glassy SiC₃OH₅ (density 1.968 g/cm³) / r²SCAN with HSE06's shift (remark: a learned potential made the glass; this method failed a lab check: refractive index) / refractive index n at λ = 633 nm: 1.815
glassy germanium-tellurium-selenium (31 at.% Ge, 57 at.% Te and 12 at.% Se) / r²SCAN+rVV10 (remark: a learned potential made the glass) / ρ: 5.224 g/cm^3 / Young's modulus: 21.0 GPa / mean coordination number ⟨r⟩: 2.67 / average bond distance: 2.622 Å / E_form: 0.00925 eV per atom
glassy La-Ti-O (cation ratio La:Ti = 59:41) / r²SCAN+rVV10 (remark: a learned potential made the glass) / ρ: 5.521 g/cm^3 / Young's modulus: 90.2 GPa / mean cation coordination number: 6.52 / average bond distance: 2.310 Å / E_form: -3.63 eV per atom
glassy antimony-selenium-sulfur (33 at.% Sb, 28 at.% Se and 39 at.% S) / r²SCAN (remark: a learned potential made the glass) / static dielectric constant: 18.3
glassy Ga-Ge-W-O (cation ratio Ga:Ge:W = 51:29:20) / r²SCAN (remark: a learned potential made the glass) / static dielectric constant: 9.06
glassy Si₂₅.₈Y₉.₈Al₃.₅O₃₉.₆N₂₁.₃ / r²SCAN with HSE06's shift (remark: a learned potential made the glass) / computed Tauc bandgap Eg: 4.98 eV / refractive index n at λ = 633 nm: 1.830
glassy germanium-tellurium-selenium (26 at.% Ge, 24 at.% Te and 50 at.% Se) / r²SCAN+rVV10 (remark: a learned potential made the glass) / ρ: 4.636 g/cm^3 / Young's modulus: 17.8 GPa / mean coordination number ⟨r⟩: 2.54 / average bond distance: 2.462 Å / E_form: -0.118 eV per atom
glassy Si₂₃.₁Mg₁₇.₁B₂.₆O₃₇.₂N₂₀ / r²SCAN with HSE06's shift (remark: a learned potential made the glass) / computed Tauc bandgap Eg: 4.88 eV / refractive index n at λ = 633 nm: 1.737
amorphous La40Si35Ta25 oxynitride with 40% N / r²SCAN (remark: a learned potential made the glass) / E_form: -2.463 eV per atom
glassy Si₂₉.₃Ca₁₃.₂O₂₈.₇N₂₈.₇ / r²SCAN (remark: a learned potential made the glass) / static dielectric constant: 9.76
glassy IZO (In:Zn = 90:10) / r²SCAN (remark: a learned potential made the glass) / static dielectric constant: 15.5
glassy Si₂₂Sr₁₀.₂Ca₈.₅O₅₂.₈N₆.₅ / r²SCAN with HSE06's shift (remark: a learned potential made the glass) / computed Tauc bandgap Eg: 5.61 eV / refractive index n at λ = 633 nm: 1.689
glassy Al₂₀.₆Si₁₁.₅Y₄.₉B₄.₁O₄₁.₁N₁₇.₆ / r²SCAN+rVV10 (remark: a learned potential made the glass) / ρ: 3.199 g/cm^3 / Young's modulus: 138 GPa / mean cation coordination number: 4.37 / average bond distance: 1.858 Å / E_form: -2.55 eV per atom
glassy arsenic-selenium-sulfur (5 at.% As, 25 at.% Se and 70 at.% S) / r²SCAN (remark: a learned potential made the glass) / static dielectric constant: 5.67
glassy Al-Sr-K-O (cation ratio Al:Sr:K = 63:21:16) / r²SCAN with HSE06's shift (remark: a learned potential made the glass) / computed Tauc bandgap Eg: 5.01 eV / refractive index n at λ = 633 nm: 1.633
glassy BC (density 2.099 g/cm³) / r²SCAN+rVV10 (remark: a learned potential made the glass) / Young's modulus: 233 GPa / mean coordination number ⟨r⟩: 3.73 / average bond distance: 1.598 Å / E_form: 0.365 eV per atom / hydrostatic stress (compression positive): -1.7 GPa
glassy Al/Mg-doped SiO₂ (9 cation % Al and 5 cation % Mg) / r²SCAN (remark: a learned potential made the glass) / E_form: -2.906 eV per atom
amorphous Al60Ta40 oxide / r²SCAN (remark: a learned potential made the glass) / static dielectric constant: 10.5
glassy Si-doped Ta₂O₅ (5 cation % Si) / r²SCAN (remark: a learned potential made the glass) / static dielectric constant: 16.5
glassy Si₂₀.₃Mg₉.₄Sr₈.₅B₂.₄O₅₃.₄N₅.₉ / r²SCAN (remark: a learned potential made the glass) / static dielectric constant: 8.29
amorphous Zr53Ti47 oxide / r²SCAN with HSE06's shift (remark: a learned potential made the glass) / computed Tauc bandgap Eg: 4.24 eV / refractive index n at λ = 633 nm: 2.283
glassy silicon-antimony-tellurium-selenium (18 at.% Si, 26 at.% Sb, 42 at.% Te and 14 at.% Se) / r²SCAN with HSE06's shift (remark: a learned potential made the glass; this method failed a lab check: Tauc gap, between like materials) / computed Tauc bandgap Eg: 1.04 eV
amorphous Ge10Se50S40 / r²SCAN (remark: a learned potential made the glass) / static dielectric constant: 6.07
amorphous H50C35Si15 at 1.948 g/cm³ / r²SCAN+rVV10 (remark: a learned potential made the glass) / Young's modulus: 104 GPa / average bond distance: 1.798 Å / E_form: -0.0339 eV per atom / hydrostatic stress (compression positive): 5.9 GPa
amorphous Zn50Ge26Si24 oxide / r²SCAN (remark: a learned potential made the glass) / static dielectric constant: 9.37
glassy Hf₂₈.₁Lu₇.₁Zr₄.₄O₃₀.₂N₃₀.₂ / r²SCAN (remark: a learned potential made the glass) / static dielectric constant: 22.3
amorphous As36Sb20Ge14Te30 / r²SCAN+rVV10 (remark: a learned potential made the glass) / ρ: 5.473 g/cm^3 / Young's modulus: 25.8 GPa / mean coordination number ⟨r⟩: 2.89 / average bond distance: 2.657 Å / E_form: 0.0808 eV per atom
glassy Si₂₇.₇Al₉.₂O₅₀.₄N₁₂.₆ / r²SCAN+rVV10 (remark: a learned potential made the glass) / ρ: 2.468 g/cm^3 / Young's modulus: 98.8 GPa / mean cation coordination number: 4.05 / average bond distance: 1.697 Å / E_form: -2.55 eV per atom
glassy boron-nitrogen (62 at.% B and 38 at.% N, density 2.147 g/cm³) / r²SCAN with HSE06's shift (remark: a learned potential made the glass; this method failed a lab check: refractive index) / refractive index n at λ = 633 nm: 2.396
glassy arsenic-antimony-selenium (5 at.% As, 35 at.% Sb and 60 at.% Se) / r²SCAN+rVV10 (remark: a learned potential made the glass) / ρ: 5.103 g/cm^3 / Young's modulus: 16.5 GPa / mean coordination number ⟨r⟩: 2.51 / average bond distance: 2.617 Å / E_form: -0.171 eV per atom
glassy Si-Al-Ti-Zr-O (cation ratio Si:Al:Ti:Zr = 65:18:11:6) / r²SCAN with HSE06's shift (remark: a learned potential made the glass) / computed Tauc bandgap Eg: 4.61 eV / refractive index n at λ = 633 nm: 1.594
glassy silicon-sulfur (18 at.% Si and 82 at.% S) / r²SCAN+D3 (remark: a learned potential made the glass) / E_form: -0.312 eV per atom